Simulation summary

Crystal; System; Theory; Remark; Result
amorphous In-Ga-Zn oxide (In:Ga:Zn = 3:1:2); "O atom (neighbours Zn at 1.95 Å (which has 4 O), Ga at 2.14 Å (5 O), In at 2.19 Å (6 O), In at 2.24 Å (6 O); H at 2.24 Å; 2.24 Å from the defect) at interstitial H (charge 0; as H on metal; nearest metals Zn at 1.7 Å, In at 2.6 Å, In at 2.7 Å, Zn at 3.0 Å and Ga at 3.0 Å)"; HSE06 on r2SCAN geometries; "a learned potential made the glass; the structure isn't a minimum in HSE06; this form is never the stable one in HSE06"; "Fermi contact coupling A_iso of ¹⁷O -33.9 MHz; smallest-magnitude principal value of the ¹⁷O hyperfine tensor -17.4 MHz; principal ¹⁷O HFCC (middle in magnitude) -17.7 MHz; ¹⁷O hyperfine tensor eigenvalue of greatest magnitude -66.5 MHz"
scission of surface-bound CCHCHCC into surface-bound CHCC and CHC on Mo(110); -; r2SCAN+rVV10//rev-vdW-DF2; not checked against measurements; ΔrE for separately adsorbed species -0.41 eV
wurtzite gallium(III) nitride; Fe_Ga–H_i, charge +1, spin 5/2, about C3v symmetry, nucleus: Ga with 4 N at 1.93 to 2.08 Å, 4.29 Å from the atom with the most spin; r2SCAN on HSE06 geometries; "the isotropic part lacks core polarization; in a test radical the isotropic part was over 25% off the all-electron value"; "isotropic hf interaction constant a of ⁶⁹Ga 15.3 MHz; b(⁶⁹Ga) (axial hf term, A∥ = a + 2b) 2.41 MHz"
cyclo[CH(SiCl3)CHCHCHCH]/RhSi(011) (MnP type, Si termination, axes b < a < c); -; detailed balance with unit sticking on optB88-vdW//rev-vdW-DF2; the same calculation in rev-vdW-DF2 missed its lab check on binding energies; "common logarithm of the desorption rate coefficient k_des in s⁻¹ at 200 °C 1.3; common logarithm of the desorption rate coefficient k_des in s⁻¹ at 300 °C 4.4; common logarithm of the desorption rate coefficient k_des in s⁻¹ at 400 °C 6.6"